Calculated properties

crystal; space group; system; theory; remark; result
hydroxylated monoclinic HfO2(001) slab carrying 7.6 bridging OH groups per square nanometer; -; "band of the antisymmetric Hf-O stretch of O bonded to three Hf (mixed with the bend of OH bonded to three Hf; skeletal bend at Hf bonded to three Cl and three O; the 2nd highest in wavenumber of 3 such; one mode per cell) at the reacting site after the step O-H* + HfCl4 → O-HfCl3* + HCl, cell area 1.1 nm²"; GGA-PBEsol; "not checked against measurements; the product may have lower forms; less sure, as it couples to atoms that were held"; IR intensity per cell with the field normal to the surface 1.2 km/mol
elementary step Al(N(CH3)2)(CH3)2* → Al(CH3)2* + N(CH3)2* over γ-TiAl(110) with Al termination; -; -; optB88-vdW//rev-vdW-DF2; this method puts whole depositions too far uphill; ΔE_r (each adsorbed species calculated separately) 0.39 eV
tetragonal SnO2 (P42/mnm) with 4.17% of the Sn atoms replaced by Bi (1.1×10²¹ cm⁻³); -; periodically repeated neutral dopants, lattice constants fixed at the undoped r2SCAN values, no SOC; LAK on r2SCAN geometries; "not checked against measurements; its carriers are neither clearly free nor bound"; "calculated mean energy of the majority-spin Bi s level in the gap (above the valence band edge) 1.43 eV; calculated bottom of the majority-spin Bi s level in the gap (above the valence band edge) 1.18 eV; calculated top of the majority-spin Bi s level in the gap (above the valence band edge) 1.51 eV; filling of the majority-spin Bi s level in the gap 100 %; share on Bi of the majority-spin Bi s level in the gap 31 %"
amorphous In-Zn mixed oxide with a molar In-to-Zn ratio of 1:1; -; O atom (bonded to 3 In and 1 Zn at 1.98 to 2.17 Å), melt-quench model no. 3, without defects; HSE06 on r2SCAN geometries; "such values missed their lab check; a learned potential made the glass"; ¹⁷O NMR quadrupolar coupling parameter C_Q 2.09 MHz
clean AlN(11-20); -; neutral Si atom on Al's site, 1.07 nm² cell; r2SCAN+rVV10; the reference has a trapped carrier, so it depends on that one's depth; "change in the cell's outward dipole (with Si in the top atomic layer, from the slab with Si in the fifth atomic layer) 0.74 e Å; change in the cell's outward dipole (with Si in the second atomic layer, from the slab with Si in the fifth atomic layer) 0.55 e Å; change in the cell's outward dipole (with Si in the third atomic layer, from the slab with Si in the fifth atomic layer) 0.41 e Å"
a-Al2O3 (7.2 F/nm²); -; "C atom (bonded to 3 H and C; C-C 1.54 Å; one of 2 alike) of intact adsorbed AlEt3, 0.90 nm⁻² coverage"; r2SCAN on r2SCAN+rVV10 geometries; "one small patch, and a learned potential made the glass; the surface is metastable, as it has a lower form; partly dissociated, with a bond stretched by over 18%; a bond of the surface opens"; "ground-state Bader charge of C 0.04 e; Bader atomic charge q(C) in the core-hole final state, hole charge counted -1.10 e; Bader electrons gained by the adsorbate upon core-hole creation (overestimates the charge transfer) 0.05; range of initial-state C 1s core-level shifts among like atoms (max − min) 0.32 eV"
InGaZnO4 (IGZO); P2/m; N_O, cation-ordered structure, O site coordinated by 2 Ga + 2 Zn, average distance 1.99 Å, total magnetic moment 1 μB for q = +2 and 2 μB for q = +1, metastable configuration for q = +1; r2SCAN + one-dimensional multiphonon theory with HSE06 coupling; "one charge is never the lowest (negative U); a lower electronic state was found; one charge would lose its carrier to a band; other routes probably dominate; such values missed their lab check badly, and real capture can be far faster"; hole capture cross section by direct multiphonon emission at 300 K for the defect in charge state +1 4.3e-24 cm²
gallium–iridium neutral-atom pair in isolation; -; lowest-energy state found, zero impact parameter, as a function of c.m. collision energy; scalar-relativistic Hartree-Fock; "not checked against measurements; lacks spin-orbit coupling, which matters here"; "closest-approach distance at 1 eV 1.972 Å; closest-approach distance at 3 eV 1.832 Å; closest-approach distance at 10 eV 1.627 Å; closest-approach distance at 30 eV 1.402 Å; closest-approach distance at 100 eV 1.132 Å"
native-oxide model for ruthenium consisting of a disordered RuO2 layer on Ru(0001) with 3.8 OH per square nanometre; -; butylphosphonic acid adsorbed, 1.57 nm² supercell; transition-state theory on rev-vdW-DF2//r2SCAN+rVV10; "not checked against measurements; a lower, reacted state exists; its electronic state is in doubt; one patch of a glass that a learned potential made"; "activation energy of non-dissociative desorption at 250 °C (Arrhenius) 1.70 eV; log10 k_des (k_des in s⁻¹) for desorption of the intact molecule at 150 °C 0.6; log10 k_des (k_des in s⁻¹) for desorption of the intact molecule at 250 °C 4.4; log10 k_des (k_des in s⁻¹) for desorption of the intact molecule at 350 °C 7.1; log10 k_des (k_des in s⁻¹) for desorption of the intact molecule at 450 °C 8.9"
solid Hf(C17H33N2Si2)(Me) (C17H33N2Si2 has SMILES CC(C)(C)[N-][Si](C)(C)c1cc[c-]([Si](C)(C)[N-]C(C)(C)C)c1); -; molecular solid, P21/c, 4 f.u. per primitive cell, assumed isostructural with the zirconium analogue; rev-vdW-DF2; -; "mean bond length ⟨d(Hf–N)⟩ 2.098 Å; mean bond length ⟨d(Hf–C)⟩ 2.418 Å; shortest C···C contact between neighboring molecules 3.08 Å; nearest C–H distance between neighboring molecules 2.72 Å; shortest H···H contact between neighboring molecules 2.22 Å"
Al2Ca; Fd-3m; interstitial Al; RPBE; not checked against measurements; effective defect formation energy in the stoichiometric compound at 300 °C 2.77 eV
gas-phase dissociation GeCl(OMe)⁻ → Ge(OMe)⁻ + Cl; -; -; ωB97M-V//ωB97X-D3(BJ); not checked against measurements; E_diss at 0 K 4.47 eV
gaseous RhCl(OH); -; name: chloro(hydroxo)rhodium; binary-encounter-Bethe (BEB) theory on Hartree-Fock orbitals with an ωB97M-V threshold; "not checked against measurements; Hartree-Fock's electronic state may differ from DFT's"; "total electron-impact ionization cross section Q_ion(12 eV) 0.362 Å²; total electron-impact ionization cross section Q_ion(15 eV) 1.41 Å²; total electron-impact ionization cross section Q_ion(20 eV) 3.48 Å²; total electron-impact ionization cross section Q_ion(30 eV) 6.42 Å²; total electron-impact ionization cross section Q_ion(50 eV) 8.96 Å²; total electron-impact ionization cross section Q_ion(70 eV) 9.62 Å²"
OH-terminated α-quartz SiO2(0001) (9.7 geminal silanols/nm²); -; "etch step (*O)SiF3 + HF(g) + H2O(g) → *OH + H2O(g) + SiF4(g) (HF breaking the last Si-O back bond, with H2O as the proton's relay; once the site has reacted with 1 HF), 1.44 nm² surface cell"; RPBE//r2SCAN+rVV10; "r2SCAN+rVV10 missed its lab check on barriers; a higher saddle may lie on the way"; "barrier height above an intermediate 1.52 eV; transition-state energy vs. reactants at infinite separation 0.55 eV; reverse barrier from an intermediate 0.88 eV; overall barrier including desorption (largest rise from any state to a later one) 1.89 eV"
C at the Σ5 (310)[001] symmetric tilt grain boundary in fcc Rh; -; interstitial, 4.38 solute atoms per nm²; PBEsol + Landauer transport; "the same calculation in r2SCAN missed its lab check on pure metals' clean boundaries; the solute changed the boundary's structure; may not be converged"; "added area-specific resistance vs. the undoped boundary 0.075 fΩ m²; area-normalized resistance 0.619 fΩ m²; R̄ 59.2 %; Landauer conductance divided by cross-sectional area 0.9572 ×10¹⁵ S/m²"
Sn–O bond cleavage in Sn(OH)3-OSn(OH)3 (a cluster model of SnO2) by OH⁻ in aqueous solution; -; no further explicit waters, etchant at 1 mol/L, hydrolysis; B3LYP-D4/C-PCM; "this method missed its lab check; the metal has fewer neighbors than in many solids, so may react far more easily than its film; the metal may hold too few waters; with so few waters the separated reactants lie too high, so the etchant seems too reactive; ωB97M-V's barriers on metals are below measured ones; forms with a further bridge, which can be much lower, were left out"; Gibbs energy change at 25 °C on going from the structure at the foot of the ωB97M-V barrier to the one at its top 80.2 kJ mol⁻¹
TeF⁺ formation from gas-phase TeF2 (e⁻ + TeF2 → TeF⁺ + F + 2e⁻); -; -; B2GP-PLYP-D3(BJ)//ωB97X-D3(BJ); not checked against measurements; thermodynamic threshold (T = 0 K) 12.69 eV
zeta-niobium pentoxide; -; As_i; HSE; "a lower state may be missing; an unsure finite-size correction; the host's gap is unsure; this method missed its lab check"; "(5+/3+) level relative to the valence band maximum 2.84 eV; (5+/3+) level's depth below the conduction band minimum 1.33 eV"
O in place of one Rh atom 4.3 Å below the Al/Rh-terminated RhAl(110) surface; -; O relaxes off the site; RPBE on rescaled rev-vdW-DF2 geometries; "the same calculation in rev-vdW-DF2 missed its lab check on pure metals; run without spin, though it may be magnetic"; E_sub (O from H2O(g) − H2(g), Rh to Rh(s)) 3.23 eV
cyclo[C(CHCH)CHCHCHCH]* + O* → cyclo[C(CHC)CHCHCHCH]* + OH* on Ru(10-11); -; -; r2SCAN+rVV10//rev-vdW-DF2; not checked against measurements; ΔE_r (each adsorbed species calculated separately) 0.13 eV
anatase titanium dioxide; I41/amd; Zn_Ti, net charge -2 e; r²SCAN; such values missed their lab check; "initial-state O 1s core-level binding-energy shift relative to the perfect crystal, averaged over 4 atoms 2.0 Å from the defect center -0.34 eV; initial-state O 1s core-level binding-energy shift relative to the perfect crystal, averaged over 2 atoms 2.2 Å from the defect center -0.48 eV; initial-state shift in O 1s core-electron binding energy (ΔCEBE) from its perfect-crystal value, for a single atom 3.9 Å from the defect center -0.14 eV"
Mg-Ge co-doped wurtzite AlN with 25% Mg and 25% Ge on the cation sites; -; zero stress, one Al24Mg12Ge12N48 special quasirandom structure (SQS); r2SCAN+rVV10; -; "mass density 3.887 g/cm^3; ω_eff,⊥ of the polar phonons (⊥ c) 605 cm-1; effective frequency of polar phonons polarized along c 569 cm-1"
the gas-phase reaction Hf(OiPr)4 → Hf(OH)(OiPr)3 + propene; -; -; transition-state theory on ωB97M-V//PBE0-D3(BJ); not checked against measurements; "log10 k∞ (s⁻¹) at 200 °C -16.1; log10 k∞ (s⁻¹) at 300 °C -10.8; log10 k∞ (s⁻¹) at 400 °C -7.1"
COOH on Ru/Si-terminated RuSi(110) (CsCl prototype); -; -; optB88-vdW//rev-vdW-DF2; the same calculation in rev-vdW-DF2 missed its lab check; formation energy (gas-phase references: H2O, CH4, H2) 1.37 eV
orthorhombic (Pca2_1) Hf0.5Zr0.5O2(001) ferroelectric capacitor with Ti-terminated TiN(111) electrodes at zero bias; -; 8 cation layers thick, ordered alloy, rock-salt TiN strained to match the film, abrupt interfaces, single domain, polarization referenced to cubic fluorite, 1/6 extra O per outermost cation at the top interface, polarization pointing toward that interface; PBEsol on r2SCAN+rVV10 geometries; "the same calculation in HSE06 missed its lab check; sensitive to spin"; "electron barrier height for polarization directed away from the interface 0.72 eV; conduction-band offset from the electrode Fermi level (P toward the interface) 0.74 eV; hole barrier Φ_h at the interface with negative bound polarization charge 3.31 eV; hole SBH at the interface on the head side of the polarization vector 3.29 eV"
hexagonal gallium nitride; -; Ta_i; r²SCAN; "the spin is unsure; a lower state may be missing; the guest may have taken a host atom's site"; "number of unpaired electrons in the +4 charge state 1; number of unpaired electrons in the +3 charge state 0.0; number of unpaired electrons in the +2 charge state 1; on-site magnetic moment of Ta in the +4 charge state, integrated over the PAW sphere 0.15 Bohr magnetons; on-site magnetic moment of Ta in the +2 charge state, integrated over the PAW sphere 0.67 Bohr magnetons"
amorphous In-Ga mixed oxide with a molar In-to-Ga ratio of 1:1; -; "Ga atom (bonded to 4 O; 3.04 Å from the defect) at an O vacancy holding two H (charge 0; as two H on metals; the missing O was bonded to 2 In and 1 Ga; nearest metals Ga at 1.9 Å, In at 2.1 Å, In at 2.2 Å, Ga at 3.6 Å and In at 3.7 Å)"; HSE06 on r2SCAN geometries; "such values missed their lab check; a learned potential made the glass; the sign means little, as η is near 1"; C_Q(⁷¹Ga) -18.5 MHz
one Cd atom on free-standing graphene with a N-substituted C monovacancy (3 N atoms replacing the rim atoms); -; -; rev-vdW-DF2 on r2SCAN+rVV10 geometries; not checked against measurements; permeation barrier across the sheet, referenced to the landing site 4.67 eV
gaseous InPhCl2⁻; -; doublet, anion of: dichloro(phenyl)indium; ωB97X-D3(BJ); -; zero point energy (ZPE) 2.503 eV
wurtzite-structure Al0.67Sc0.33N with 33.3% of its cation sites occupied by Ga; -; cell and ions relaxed to zero stress, one Sc16Al16Ga16N48 SQS cell, single ferroelectric domain; r2SCAN+rVV10; -; "e33^clamped-ion -0.70 C m⁻²; relaxed-ion minus clamped-ion piezoelectric constant e33 2.80 C m⁻²; unrelaxed-ion elastic constant C33 364 GPa"
hafnon (hafnium silicate); -; V_O–V_O, charge +1, spin 1/2, about C2v symmetry, nucleus: O with 1 Si at 1.66 Å and 2 Hf at 2.13 to 2.28 Å, 1.66 Å from the atom with the most spin, mean of 2 alike; r2SCAN on HSE06 geometries; -; "¹⁷O C_Q -2.62 MHz; atomic spin population (Voronoi partitioning) 0.034 electrons"
bare W(110); -; "reaction HfCp(OMe)3 → HfC8H12O3* + H* + H* (in which further bonds part too; HfCp(OMe)3 = (cyclopentadienyl)trimethoxohafnium), 1.13 nm² cell, gas at 10 Pa"; transition-state theory on rev-vdW-DF2//r2SCAN+rVV10; "this method missed its lab check on sticking probabilities; other bonds change too; with estimated vibrations"; "log₁₀ of the net reaction rate per surface site (s⁻¹) at 150 °C, side reactions ignored 4.1; log₁₀ of the net reaction rate per surface site (s⁻¹) at 250 °C, side reactions ignored 4.1; log₁₀ of the net reaction rate per surface site (s⁻¹) at 350 °C, side reactions ignored 4.1; log₁₀ of the net reaction rate per surface site (s⁻¹) at 450 °C, side reactions ignored 4.0"